Computed values

crystal; case; functional; remark; conduction band minimum below the vacuum level [eV]
ordered W0.5Mo0.5Se1.5Te0.5; ultrathin sheet, -1.5% uniaxial strain along a shortest lattice vector; DFT (PBEsol); doubtful; 4.0
W3Se5S; ultrathin sheet, +1% biaxial strain in its plane; rSCAN; doubtful; 3.6
BiSbSeTe2; ultrathin sheet, +0.8% uniaxial strain in its plane, at right angles to a shortest lattice vector; RPBE+D3; doubtful; 4.4
As2S3; ultrathin sheet, +1% uniaxial strain in its plane, at right angles to a shortest lattice vector; PBE+D4; -; 3.8
ordered Ge0.5Sn0.5Se2; ultrathin sheet; HSE06 hybrid DFT; -; 5.3
GeBiSbTe4; ultrathin sheet, +1% biaxial strain in its plane; HSE06 hybrid DFT; doubtful; 4.5
Al2Bi2As3I3; ultrathin sheet; HSE06 hybrid DFT; doubtful; 4.1
ordered WSe1.5Te0.5; ultrathin sheet, +3% uniaxial strain in its plane, at right angles to a shortest lattice vector, other dimensions held; DFT (PBEsol); doubtful; 3.9
SnSSe; sheet; r2SCAN+rVV10; -; 5.3
Zr4SSe7; sheet, +1.5% biaxial strain in its plane; DFT (PBE); -; 5.1
ordered ZrS1.5Se0.5; ultrathin sheet; HSEsol; -; 5.1
GeSe; sheet, +2% biaxial strain in its plane; DFT (PBEsol); -; 3.6
InCl; sheet; revPBE; -; 2.3
AlBi2SbTe6; ultrathin sheet; DFT (PBEsol); doubtful; 4.2
InGaSe2; sheet; HSE03; doubtful; 4.3
SnGeRhVTe6; sheet, +4.8% biaxial strain in its plane; HSE06 hybrid DFT; doubtful; 4.5
VS2; ultrathin sheet; RPBE; -; 5.8
BN; ultrathin sheet, +1% biaxial strain in its plane; HSE06@PBE; -; 1.0
SnS2; ultrathin sheet, +1% biaxial strain in its plane; PBE+D3; -; 5.3
ordered W0.5Mo0.5Se2; ultrathin sheet; DFT (PBEsol); -; 3.7
SnHf2S6; ultrathin sheet; WC; -; 5.5
Cd2SSe; sheet; SCAN; doubtful; 4.6
ordered WS1.5Se0.5; ultrathin sheet, on the lattice of Re2S3Se; DFT (PBEsol); doubtful; 4.0
ZrS2; ultrathin sheet, +0.75% biaxial strain in its plane; HSEsol; -; 5.0